Simulation summary

crystal & case & functional & remark & result \\
\hline
gas-phase dissociative ionization e⁻ + c-C5HF7 → C5HF6 (SMILES F[C]1C(F)=CC(F)(F)C1(F)F) + F⁺ + 2 e⁻ & parent molecule: 1,3,3,4,4,5,5-heptafluorocyclopentene & PBE0-D3(BJ)//ωB97X-D3(BJ) & - & thermochemical threshold at 0 K 21.69 eV \\
In-Ga-Zn oxide (amorphous, 1:3:2 metal atomic ratio) & O atom (bonded to 1 In and 2 Ga at 1.85 to 2.22 Å), quenched sample no. 2, free of defects & HSE06 on r2SCAN geometries & such values missed their lab check; a learned potential made the glass & NQCC C_Q for ¹⁷O 5.07 MHz \\
gaseous Zn(OH)(iPr-amd) & name: (N,N'-diisopropylacetamidinato)(hydroxo)zinc & binary-encounter-Bethe (BEB) theory on Hartree-Fock orbitals with an ωB97M-V threshold & not checked against measurements & Maxwellian electron-impact ionization rate coefficient at Te = 2 eV 6.7e-16 m³/s; Maxwellian electron-impact ionization rate coefficient at Te = 3 eV 4.8e-15 m³/s; Maxwellian electron-impact ionization rate coefficient at Te = 5 eV 3.1e-14 m³/s; Maxwellian electron-impact ionization rate coefficient at Te = 10 eV 1.7e-13 m³/s \\
amorphous In-Ga-O with In:Ga = 1:1 & In atom (neighbours O at 2.09, 2.21, 2.25, 2.33 and 2.35 Å; nearest metal Ga at 3.15 Å; 2.07 Å from the defect) with the most spin in its sphere at an O vacancy (charge +1; the missing O was bonded to 3 In; nearest metals In at 2.0 Å, In at 2.1 Å, In at 2.5 Å, Ga at 3.4 Å and In at 3.4 Å) & LAK on r2SCAN geometries & not checked against measurements; a learned potential made the glass; the isotropic part lacks core polarization; this form is never the stable one in HSE06 & isotropic hyperfine interaction with the indium-115 nucleus 3890 MHz; A_min(¹¹⁵In) (hyperfine principal value of smallest magnitude) 3800 MHz; principal value of A(¹¹⁵In) with the second-largest magnitude 3801 MHz; strongest principal hyperfine coupling to the indium-115 nucleus 4069 MHz \\
amorphous HfO₂ surface bearing 6.7 OH groups per nm² & HfI4 adsorbed on a full inhibitor layer of bis(dimethylamino)dimethylsilane (bound by SiMe2(NMe2)2 + H* → SiC4H12N* + C2H7N; 1.7 per nm²), less one molecule per cell,, 1.19 nm² supercell, gas pressure 10 Pa & transition-state theory on optB88-vdW//r2SCAN+rVV10 & not checked against measurements; one patch of a glass that a learned potential made; with estimated vibrations & base-10 logarithm of the equilibrium fractional coverage of the intact adsorbate at 250 °C, without reactions -2.6 \\
dissociative electron attachment to gas-phase CuCl(OH) forming OH⁻ and CuCl & - & ωB97M-V//ωB97X-D3(BJ) & not checked against measurements; the double hybrid and the other functionals disagree & thermochemical threshold at 0 K 0.75 eV \\
amorphous SiO₂ surface bearing 4.1 OH groups per nm² & 1,2-ethanedithiol adsorbed, simulation cell cross-section 1.45 nm² & HSE06-D3(BJ)//r2SCAN+rVV10 & not checked against measurements; one patch of a glass that a learned potential made; the slab has a lower form & adsorption energy of the intact molecule, negative when bound -1.02 eV \\
α-In₂Se₃ homobilayer in the AcBbA BcCaB configuration with both tetrahedrally coordinated sides at the interface & at 4 GPa vertical pressure, sites listed from the bottom up, capitals for anions & LDA & not checked against measurements; a layer's own planes slip at some shifts, so it may keep its form only by symmetry & interlayer spacing d (between the facing atomic planes) 2.491 Å; electrostatic potential offset between vacuum plateaus (top minus bottom) -22.9 mV; interlayer C-mode frequency (rigid-layer approximation) 22.9 1/cm; rigid-layer compressional mode frequency 39.2 1/cm; average electrostatic potential at the top-layer atoms relative to the bottom-layer atoms -22.3 mV \\
the gas-phase reaction CoCp(CO)(OH2) → CoCp(OH2) + CO & - & a collision-limit estimate on ωB97M(2)//PBE0-D3(BJ) & not checked against measurements; a ground state's spin is unsure & upper bound on log10(k∞/s⁻¹) at 200 °C 0.8; upper bound on log10(k∞/s⁻¹) at 300 °C 3.7; upper bound on log10(k∞/s⁻¹) at 400 °C 5.7 \\
P on S's site beside a vacancy of S in the same plane in free-standing monolayer 2H-MoS2 & - & r2SCAN+rVV10 with spin–orbit coupling & such values missed their lab check & (-1/-2) CTL above the VBM 2.41 eV; (-1/-2) CTL below the CBM -0.68 eV; vacuum-aligned ε(-1/-2) -3.71 eV \\
gas-phase dissociation InMe2(StBu)⁺ → InMe(StBu) + CH3⁺ & - & ωB97M-V//ωB97X-D3(BJ) & not checked against measurements & energy of dissociation at 0 K 4.60 eV \\
InMe3 adsorbed on fluorinated α-Al2O3(0001), with 15.3 bridging F per nm² & adsorbed as the whole molecule, 0.73 per square nanometre & r2SCAN+rVV10 & - & shortest non-bonded adsorbate In to surface F distance 3.36 Å \\